Simulation summary

crystal & space group & system & functional & result \\
\hline
NbMoSi2 & #166 & on the lattice of TaNbSi2 & r2SCAN & average nearest-neighbor distance ⟨dNN⟩ 2.550 Å; mean distance d_avg of the 6 nearest atoms from the Mo site 2.532 Å \\
γ'-molybdenum monocarbide & - & on the lattice of MoN & PBEsol & average nearest-neighbor distance ⟨dNN⟩ 2.154 Å; mean distance d_avg of the 6 nearest atoms from the C site 2.161 Å \\
ordered GaP0.4As0.6 & #160 & on the lattice of In5P2As3 & PBEsol & average nearest-neighbor distance ⟨dNN⟩ 2.569 Å; mean distance d_avg of the 4 nearest atoms from the Ga site 2.599 Å \\
vanadium(IV) sulfide (VS2) & - & two-dimensional (2D) nanosheet, on the lattice of MoS2 & PBE & average nearest-neighbor distance ⟨dNN⟩ 2.369 Å; vertical distance between the top and bottom atoms 2.991 Å; mean distance d_avg of the 6 nearest atoms from the V site 2.369 Å \\